Simulation summary

Within DFT (PBEsol), NaBiF4 in I41/amd is found to have an incompressibility of 62 GPa.
Within PBEsol+D3(BJ), AsSBr in P2_1/m is found to have a lowest zone-centre optic mode frequency (negative when imaginary) of 81.62 cm^-1.
Within r2SCAN meta-GGA, rock-salt calcium telluride (under biaxial strain of +3% in the (110) plane) is found to have a strain-induced change in total energy of 13.84 meV/atom and a mean in-plane normal stress in the tension-positive convention of 2.215 GPa.
boron monoselenide in P-3m1 was studied in HSE06 hybrid DFT (remark: doubtful: it includes the strain energy of another functional's geometry), where its ΔHf equals -0.22 eV/atom.
Within optB88-vdW, La3In2Si in P-3m1 is found to have a D(E) averaged from about 0.2 eV below to about 0.2 eV above EF of 0.551 states/eV per atom.
Within r2SCAN meta-GGA, CuIn3P2Se2 in P-4m2 is found to have a volume per atom of 25.2 Å3/atom.
Within PET-OMAD-S (machine-learned potential), In2ScAlAs4 in R3m is found to have an incompressibility of 58 GPa.
NbPt2S3Se3 in P3m1 was studied in HSE06+D3(BJ), where its volume per atom equals 18.8 Å3/atom.